Simulation summary

HfZr4C4 (P-1, #2) by r2SCAN → formation energy -1.0 eV per atom
Cd4NiO5 (R-3m, #166) by r²SCAN+U → formation energy -1.3 eV per atom
ScGaSiO5 (P-1, #2) by r2SCAN → formation energy -3.0 eV per atom
Ca2TaTe4 (Immm, #71) by r2SCAN → formation energy -1.1 eV per atom
ScSn3Bi5 (P1, #1) by r²SCAN+rVV10 → formation energy -0.1 eV per atom
CoGaNbO6 (P321, #150) by r²SCAN+U → formation energy -2.0 eV per atom
ZnGeSiO5 (R3) by r2SCAN → formation energy -2.1 eV per atom
W3O5 (C2/m, #12) by r2SCAN → formation energy -1.8 eV per atom
HfSiO4 (I41/amd) by PBE0 → formation energy -3.3 eV per atom; vs measured: formation enthalpy -2050.6 kJ/mol (hafnon (zircon structure), 298 K, drop solution calorimetry)
Sr5As2S2 (Pmc21) by r2SCAN → formation energy -1.8 eV per atom
ScBe4C2N (R3m, #160) by r2SCAN → formation energy -0.7 eV per atom
BiCuNi2O6 (P1) by r²SCAN+U+rVV10 → formation energy -1.0 eV per atom
Fe5Ga (Cmmm, #65) by r2SCAN → formation energy -0.1 eV per atom
MgSi5 (P4/nmm, #129) by r2SCAN → formation energy 0.3 eV per atom
BaGe2NbN5 (P212121, #19) by r2SCAN → formation energy -0.7 eV per atom
Zn3Mn5O8 (I-43m, #217) by r²SCANh → formation energy -1.9 eV per atom
Ni3V2O6 (P-1, #2) by r²SCAN+U → formation energy -1.8 eV per atom
MoMnGe (Pnma) by PBEsol → formation energy -0.1 eV per atom
CaMnO(SeO3) (P212121, #19) by r²SCAN+U → formation energy -2.0 eV per atom
La3Hf4N3 (R3, #146) by r2SCAN → formation energy -0.9 eV per atom
NiAlO2 (C222, #21) by r²SCAN+U → formation energy -2.0 eV per atom
ZrTaB2 (Pmn21, #31), NM calculation by r2SCAN → formation energy -0.8 eV per atom
alpha-NaVO2 by r²SCAN+U → formation energy -2.3 eV per atom
Nb7C2 (C2/m, #12) by r2SCAN → formation energy -0.3 eV per atom
TaRh3Ge3 (P1, #1) by r2SCAN → formation energy -0.5 eV per atom
AlPO4 (P21/c) by r2SCAN → formation energy -2.8 eV per atom; vs measured: AlPO4 (phase not stated): formation enthalpy -1733.8 kJ/mol, or -2.9949 eV/atom (single crystal, 298 K)
Sc3ZrN (P63/mmc, #194) by r2SCAN → formation energy -0.8 eV per atom
MgTi2O4 (R3m, #160) by r2SCAN → formation energy -3.1 eV per atom
YNiCoO4 (Pnma, #62) by r²SCAN+U → formation energy -2.1 eV per atom
La3NiBSe7 (P63) by r2SCAN → formation energy -1.6 eV per atom
HoCoB5O10 (P21/c, #14) by r²SCAN+U → formation energy -2.8 eV per atom
CrMoO4 (Cmmm, #65) by r²SCAN+U → formation energy -2.2 eV per atom